{"formula": "I4/mmm MoSi2(101) on P3121 BaZnO2(10-10)", "xc": "r²SCAN+rVV10", "remark": "this method failed a lab check: work of separation", "ideal work of separation (W_sep) [J/m²]": 2.47}
{"formula": "zirconium trialuminide (001) with a neodymium monoselenide (100) overlayer", "xc": "r²SCAN+rVV10", "ideal work of separation (W_sep) [J/m²]": 1.44, "shortest interatomic distance across the interface [Å]": 3.02, "CPD [eV]": -1.73}
{"formula": "copper germanium sulfide (010) on top of silicon(110)", "xc": "r²SCAN+rVV10 with HSE06 band edges", "barrier height for holes going from Cu2GeS3 to Si [eV]": 0.0129, "barrier height for electrons going from Si to Cu2GeS3 [eV]": 0.127}
{"formula": "cesium hexafluorogermanate (111) with a potassium(111) overlayer, lattice match 2", "xc": "r²SCAN+rVV10", "shortest interatomic distance across the interface [Å]": 2.64, "interfacial dipole shift [eV]": 1.32}